Hf3TiS5Se3 (Cm, No. 8), sheet, 2-layer slab
functional: rVV10
electron effective mass m*: 0.51 mₑ

scandium indium zinc nitride (ScIn3Zn2N2) (Amm2, No. 38)
functional: PBEsol
V/N: 16.5 A^3/atom

magnesium gallium oxide (Mg3Ga2O6) (R3m, No. 160), neutral Mg-site vacancy (site 1 of 3), 33-site supercell, all Δμ = 0 relative to the elemental phases
functional: SevenNet-0 (machine-learned potential)
formation energy: 8.19 eV

Zr-Au-Ga compound ZrAuGa (P63mc, No. 186), (11-20)-oriented surface, film thickness 8.7 Å
functional: AM05
electron work function: 4.23 eV

vanadium iron silicide (V2Fe3Si) (P63/mmc, No. 194)
functional: MACE-MPA-0 (machine-learned potential)
elastic stiffness coefficient c44: 52.37 GPa
Poisson's ratio (Hill): 0.317
polycrystalline longitudinal elastic wave velocity v_l: 6.566 km/s
polycrystalline transverse sound velocity: 3.401 km/s
θ_D from the mean sound velocity: 496.6 K

Al2NP (110) (Pmc21, No. 26), film thickness 12.0 Å
functional: PBEsol
E_vac − E_CBM: 3.82 eV

Pd2AgZn (Fm-3m), Pt substituting for Pd, 1 in 16
functional: PBEsol
N(E) within ~0.4 eV of E_F: 0.230 states/eV per atom

Cu2InSeS2 (Cc), (010) surface, 17.4 Å film
functional: HSE06
N(E) within ~0.2 eV of E_F: 0.410 states/eV per atom

CdSnPAs (I212121, No. 24)
functional: r2SCAN
unit-cell parameter a: 6.005 angstrom
unit-cell edge length b: 6.067 angstrom
unit-cell edge length c: 11.81 angstrom

Cu8Ge (I4/mmm), (100) surface, 15.3 Å film
functional: r2SCAN+SOC
N(E) within ~0.2 eV of E_F: 0.269 states/eV per atom

scandium hafnium zirconium nitride (Sc4Hf3ZrN8) (R-3m, No. 166)
functional: HSE06
N(E) within ~0.4 eV of E_F: 0.190 states/eV per atom

TaWMoSe6 (Cm)
functional: r2SCAN-L
calculated E_gap: 0.00 eV